Computed values

H-covered Ge(001)-2×1, reaction BCl3(g) + H* → BCl2* + HCl(g) (exchange with a surface group; the two bonds swap partners) at a surface Ge atom, 2.56 nm² cell; transition-state theory on ωB97M-V//r2SCAN+rVV10 with a CCSD(T) cluster correction (remark: not checked against measurements); log10 of the reaction rate per free site in s⁻¹ from the gas at 1 Torr and 300 °C -9.1; log10 of the reaction rate per free site in s⁻¹ from the gas at 1 Torr and 400 °C -7.4; log10 of the reaction rate per free site in s⁻¹ from the gas at 1 Torr and 500 °C -6.1; base-10 logarithm of the rate constant (s⁻¹) at 300 °C, with the adsorbed state as the initial state 0.4; base-10 logarithm of the rate constant (s⁻¹) at 400 °C, with the adsorbed state as the initial state 2.3; base-10 logarithm of the rate constant (s⁻¹) at 500 °C, with the adsorbed state as the initial state 3.7
otherwise H-covered Si(001)-2×1, with one Ge atom just under the site, reaction SiHCl3(g) → SiHCl2* + Cl* (dissociative adsorption) at the two atoms of one dimer (bare Si and bare Si), 2.36 nm² cell; transition-state theory on RPBE//r2SCAN+rVV10 (remark: r2SCAN+rVV10 missed its lab check on barriers); log10 of the reaction rate per free site in s⁻¹ from the gas at 1 Torr and 400 °C -2.7; log10 of the reaction rate per free site in s⁻¹ from the gas at 1 Torr and 600 °C -1.8; log10 of the reaction rate per free site in s⁻¹ from the gas at 1 Torr and 800 °C -1.1; log10 of the reaction rate per free site in s⁻¹ from the gas at 1 Torr and 1000 °C -0.7
Si(001) surface with a 2×1 surface unit cell and Cl termination, reaction H2(g) + Cl* → H* + HCl(g) (exchange with a surface group; the two bonds swap partners) at a surface Si atom, surface cell area 2.36 nm²; transition-state theory on r2SCAN+rVV10 (remark: not checked against measurements); log10 of the reaction rate per free site in s⁻¹ from the gas at 1 Torr and 400 °C -10.6; log10 of the reaction rate per free site in s⁻¹ from the gas at 1 Torr and 600 °C -7.2; log10 of the reaction rate per free site in s⁻¹ from the gas at 1 Torr and 800 °C -5.1; log10 of the reaction rate per free site in s⁻¹ from the gas at 1 Torr and 1000 °C -3.5
4H-SiC(0001) surface with each topmost Si atom terminated by one H atom, etch step (*C)3SiH + H(g) → (*C)2SiH2 + *C• (H• breaking the Si-C back bond, from the Si side), 0.98 nm² supercell; transition-state theory on rev-vdW-DF2//r2SCAN+rVV10 (remark: r2SCAN+rVV10 missed its lab check on barriers; a lower path may exist; on the hexagonally stacked one of this polytype's two terraces; semilocal DFT tends to lower or remove radicals' barriers); log10 of the reaction rate per free site in s⁻¹ from the gas phase at 1 Torr and 25 °C -2.1; log10 of the reaction rate per free site in s⁻¹ from the gas phase at 1 Torr and 250 °C 0.9; log10 of the reaction rate per free site in s⁻¹ from the gas phase at 1 Torr and 600 °C 2.4
clean InAs(001)-(2×4)β2, reaction AsH3(g) → AsH2* + H* (dissociative adsorption) at the two atoms of one dimer (bare As and bare As), dimer in the top layer, surface cell of 2.96 nm²; transition-state theory on r2SCAN+rVV10 (remark: this method missed its lab check on barriers; the saddle may be that of another motion); log10 of the reaction rate per free site in s⁻¹ from the gas at 1 Torr and 400 °C -1.6; log10 of the reaction rate per free site in s⁻¹ from the gas at 1 Torr and 550 °C -0.7; log10 of the reaction rate per free site in s⁻¹ from the gas at 1 Torr and 700 °C 0.0; log k (base 10, s⁻¹) relative to an intermediate as the starting state, T = 400 °C 2.0; log k (base 10, s⁻¹) relative to an intermediate as the starting state, T = 550 °C 3.9; log k (base 10, s⁻¹) relative to an intermediate as the starting state, T = 700 °C 5.3
TiO2 termination of the clean tetragonal SrTiO3(001) surface, etch step Cl2(g) → Cl (on 1 O and 1 Ti) + Cl (on 1 Ti) (Cl2 breaking its Cl-Cl bond), surface unit cell of 1.21 nm²; transition-state theory on r2SCAN+rVV10 (remark: not checked against measurements; a lower path may exist); log10 of the reaction rate per free site (s⁻¹) from the gas at 1 Torr and 250 °C 4.7; log10 of the reaction rate per free site (s⁻¹) from the gas at 1 Torr and 600 °C 3.6; base-10 logarithm of the forward rate constant in s⁻¹ at 25 °C, with the adsorbed state as the initial state 6.8; base-10 logarithm of the forward rate constant in s⁻¹ at 250 °C, with the adsorbed state as the initial state 9.1; base-10 logarithm of the forward rate constant in s⁻¹ at 600 °C, with the adsorbed state as the initial state 10.3
hydroxylated α-cristobalite SiO2(101) with 4.9 single silanols per nm², reaction OH* + EtSH → SEt* + H2O (surface group's replacement), surface cell area 1.63 nm²; transition-state theory on ωB97M-V//r2SCAN+rVV10 with a CCSD(T) cluster correction (remark: not checked against measurements); log10 of the reaction rate per free site in s⁻¹ from the gas at 1 Torr and 100 °C -16.6; log10 of the reaction rate per free site in s⁻¹ from the gas at 1 Torr and 200 °C -13.0; log10 of the reaction rate per free site in s⁻¹ from the gas at 1 Torr and 300 °C -10.6; log10 of the reaction rate per free site in s⁻¹ from the gas at 1 Torr and 400 °C -8.9; base-10 logarithm of the rate constant (s⁻¹) at 100 °C, with the adsorbed state as the initial state -11.9; base-10 logarithm of the rate constant (s⁻¹) at 200 °C, with the adsorbed state as the initial state -6.8
HfF4(100) slab with one more HfF4 unit, ligand transfer F* + BCl3 → Cl* + BFCl2, which hands Cl to the added Hf atom (originally bonded to 6 F), surface unit cell of 1.52 nm²; transition-state theory on ωB97M-V//r2SCAN+rVV10 (remark: r2SCAN+rVV10 missed its lab check on barriers; a higher saddle may lie on the way); log10 of the reaction rate per free site (s⁻¹) from the gas at 1 Torr and 150 °C 4.3; log10 of the reaction rate per free site (s⁻¹) from the gas at 1 Torr and 250 °C 3.6; log10 of the reaction rate per free site (s⁻¹) from the gas at 1 Torr and 350 °C 3.2; base-10 logarithm of the forward rate constant in s⁻¹ at 150 °C, with the adsorbed state as the initial state 7.4; base-10 logarithm of the forward rate constant in s⁻¹ at 250 °C, with the adsorbed state as the initial state 8.7; base-10 logarithm of the forward rate constant in s⁻¹ at 350 °C, with the adsorbed state as the initial state 9.6